Computed values

formula, symmetry, case, functional, closest Os···Os contact [Å], minimum interatomic distance r_min for Os-Al pairs [Å], closest Al···Al contact [Å]
Os₂Al₃, #139, "Os randomly substituted for Al, 10% Al-site defects, equivalent to 6.0 in every 100 lattice sites, spins initialized ferromagnetically", DFT (PBEsol), 2.48, 2.46, 2.62